Within PET-OMat-S (machine-learned potential), the (100) In1 Np2 Rh2 surface (P4/mbm) (7.5 Å thin film) is found to have a surface energy γ of 1.3 J m⁻².